DFT results

| Compound | Space group | Case | Theory | Result |
|---|---|---|---|---|
| AuTaO4 | P-1 | - | r2SCAN+U | bulk modulus 117 GPa |
| Li3Mn2(P2O7)2 | P1 | - | r2SCAN | net moment 0.39 μB/atom |
| LuPt | Pnma | - | the bands' velocities (r2SCAN, with PBEsol's spin-orbit correction) | plasma energy in r2SCAN 3.80 eV |
| antiperovskite Ca3GeN | - | - | r2SCAN | density 3.12 g/cm³ |
| Ba4CaMn2MoO12 | R3m | - | r2SCAN+U | net moment 0.00 μB/atom |
| Zr4Pt2N | Fd-3m | - | r2SCAN+rVV10, harmonic | lowest phonon among the waves that double the cell (negative if imaginary) by r2SCAN 17 cm⁻¹; highest phonon at Γ without the LO shift by r2SCAN 481 cm⁻¹; lowest optical phonon at Γ (negative if imaginary) by r2SCAN 47 cm⁻¹; mean phonon frequency by r2SCAN 193 cm⁻¹; zero-point energy by r2SCAN 35.8 meV per atom; ratio of the lowest phonon gap's upper edge to its lower by r2SCAN with dispersion forces (1 if there is no gap) 1.62 |
| (116)-oriented YCo2B2 surface | I4/mmm | spin-paired calculation | r2SCAN | work function 3.68 eV |
| MgCd3S4 | P-43m | - | r2SCAN | lattice thermal conductivity in its best direction at 300 K by the Boltzmann equation in r2SCAN 8.84 W/(m K) |
| ordered Ga0.75Al0.25N | Pm | - | r2SCAN | density 5.44 g/cm³; energy above competing phases 4 meV/atom; cohesive energy 4.78 eV/atom |
| La3InS6 | R-3 | - | r2SCAN+rVV10 | energy of formation -2.02 eV/atom |
| NbV2S | I-42m | - | r2SCAN | volume 13.9 Å³/atom |
| tetragonal copper chromite | I41/amd | - | r2SCAN+U | free path beyond which half of the heat is carried at 300 K by the Boltzmann equation in r2SCAN+U 18.1 nm; share of the heat-carrying phonons' scattering that is by four-phonon collisions at 300 K by the Boltzmann equation in r2SCAN+U 16.0 % |